Calculated properties

We ran MACE-MPA-0 (machine-learned potential) on CoCu2 (C2/m) and found that its formation energy is 0.1 eV per atom. When S4Se2Sn2Ti (Cm) is calculated with MACE-MPA-0+D3(BJ) (machine-learned potential), the formation energy is -0.7 eV per atom. We ran PET-OMat-S (machine-learned potential) on chalcopyrite CdP2Sn and found that its formation energy is -0.1 eV per atom. As measured, it has a formation enthalpy of -89.8 kJ/mol. We ran PBEsol on CaSe4Y2 (Fd-3m) and found that its formation energy is -1.9 eV per atom. When C3HfTa2 (Immm) is calculated with PBE, the formation energy is -0.8 eV per atom. We ran PBE+D3(BJ) on a 2D sheet of ordered In0.75Ga0.25Se (Cm) (1L) and found that its formation energy is -0.4 eV per atom. When NiSi2Ti (Pmn21) is calculated with LDA, the formation energy is -0.6 eV per atom. When Hf3TiCN3 (P4mm) is calculated with PET-OMAD-S (machine-learned potential), the formation energy is -1.7 eV per atom.